Simulation summary

LDA predicts that Ti2HfC2 [P63/mmc] (remark: doubtful: it includes the strain energy of another functional's geometry) has a formation energy from the elements of -0.75 eV per atom.
SevenNet-l3i5 (machine-learned potential) predicts that PtPdGeSi [Pm] (+1% uniaxial strain along [001]) has a total energy per atom referenced to zero strain of 0.348 meV/atom and a uniaxial tensile stress (negative in compression) of 0.679 GPa.